Simulation summary

Compound, System, Functional, Remark, Result
non-crystalline In-Ga oxide of metal composition In:Ga = 2:1, "In atom (with a share of the trapped electrons; neighbours O at 2.07, 2.12 and 2.22 Å; nearest metal In at 2.86 Å; 3.28 Å from the defect) at interstitial H (charge -1; as a hydroxyl; nearest metals In at 2.6 Å, In at 2.6 Å, In at 2.8 Å, In at 2.9 Å and In at 3.3 Å)", LAK on r²SCAN geometries, "such values missed their lab check, which had only other elements; a learned potential made the glass; metals trap two of the electrons, and in HSE06 such forms are almost never as stable as charge +1", quadrupole coupling C_Q of ¹¹⁵In 239 MHz; field-gradient asymmetry η 0.85
non-crystalline In-Zn oxide of metal composition In:Zn = 2:1, "In atom (bonded to 6 O; 3.31 Å from the defect) at an O vacancy (charge 0; the missing O was bonded to 1 In and 3 Zn; nearest metals Zn at 1.9 Å, In at 2.2 Å, Zn at 2.3 Å, Zn at 2.3 Å and In at 3.3 Å)", LAK on r²SCAN geometries, "such values missed their lab check, which had only other elements; a learned potential made the glass; includes a lasting rearrangement of the glass", quadrupole coupling C_Q of ¹¹⁵In 175 MHz